1. hcp Cu (space group P6_3/mmc): GFN1-xTB (tight binding) frequency of the lowest Γ-point optical mode (negative values denote imaginary frequencies) 66.03 1/cm
2. Li2AgBi (space group Pm-3m): SCAN (remark: doubtful: it includes the strain energy of another functional's geometry) energy relative to the Fm-3m ordering 79.55 meV per atom